Simulation summary

crystal & symmetry & case & method & remark & result \\
\hline
rutile titania & - & complex formed by Al incorporated on the Ti sublattice and the H interstitial & HSE06 & sensitive to the host's soft mode & binding energy (Al_Ti⁰ + Hᵢ⁺ -> (Al_Ti-Hᵢ)⁺, energy released on pairing) 0.08 eV; binding energy (Al_Ti⁻ + Hᵢ⁺ -> (Al_Ti-Hᵢ)⁰, energy released on pairing) 0.12 eV; binding energy (Al_Ti⁻ + Hᵢ⁰ -> (Al_Ti-Hᵢ)⁻, energy released on pairing) 0.13 eV \\
GdCd₂ & P6/mmm & (0001) facet, terminated by half a layer of Gd, with 2 Cd beneath & r2SCAN & - & displacement of surface gadolinium atoms away from the middle of the slab -0.35 Å \\
ordered Mg₀.₅Hg₀.₅Se & P3m1 & Li incorporated on the Hg sublattice, defect formation energy minimized over growth conditions & r²SCAN+rVV10 with HSE06 band edges & further charges may be stable & E_form (EF at midgap) 0.29 eV \\
Sr5(PO4)3F & P63/m & (0001) surface, ending in half a plane of Sr over 3 O & r2SCAN & - & specific surface energy 0.67 J/m2 \\
hollandite-type KCr₄O₈ & - & - & r2SCAN & - & closest Cr–O contact distance 1.87 Å; closest K–O contact distance 2.88 Å \\
4H-aluminum nitride & - & Si incorporated on the Al sublattice, Wyckoff position 2a at (0, 0, 0), chemical potentials most favourable to the defect & r²SCAN with HSE06 band edges & further charges may be stable & E_form (EF at midgap) -0.52 eV \\
Ba2SrPt & Pnna & (011) surface, ending in half a plane of Sr over Ba & r2SCAN & - & displacement of surface strontium atoms away from the middle of the slab -0.18 Å \\
CaCo2O4 & Pnma & interstitial Ca, in the growth that favours it most & r²SCAN with HSE06 band edges & further charges may be stable & E_form (EF at midgap) 7.96 eV \\
Mg₂Sn₂As₃P & C2 & small hole polaron & r²SCAN+rVV10 & no self-trapped carrier was found & energy gain upon self-trapping 0.00 eV \\
Ba₂SnTe₂Se₂ & P2₁/m & (0 1 0) facet, Se-terminated, with Ba₂SnTe₂ beneath, from the bulk band edges & HSE06 & - & ionization energy 5.55 eV \\
strontium selenite & P2₁/c & O self-interstitial & DD-RSH-CAM & further charges may be stable & (2-/0) thermodynamic transition level above the valence band edge 4.89 eV; (2-/0) thermodynamic transition level below the conduction band edge 2.72 eV \\
ScVO4 & Cmcm & interstitial H & r²SCAN with HSE06 band edges & - & full width at half maximum of the emission band at 300 K for hole capture at charge 0 0.80 eV \\
rhombohedral aluminium fluoride & - & neutral F vacancy, μ_F at the F-rich limit & r2SCAN & - & formation energy before relaxation 7.32 eV; change in total magnetic moment 1 μB \\
cadmium telluride & - & complex formed by As incorporated on the Te sublattice and As incorporated on the Te sublattice & HSE06 & the host may rearrange around As_Te–As_Te(0); a lower state of As_Te–As_Te(-1) may be missing & metastable (-/0) thermodynamic transition level above the valence band edge 0.48 eV; metastable (-/0) thermodynamic transition level below the conduction band edge 1.03 eV \\
rubidium auride & Pm-3m & (2 1 1) facet, RbAu-terminated, with RbAu beneath & r2SCAN & - & half the trace of the surface stress tensor (tensile positive) 0.1 N/m \\
AgCd2InS4 & I-42m & In on Cd's site, in the growth that favours it most & r²SCAN+rVV10 with HSE06 band edges & - & E_form (EF at midgap) 0.10 eV \\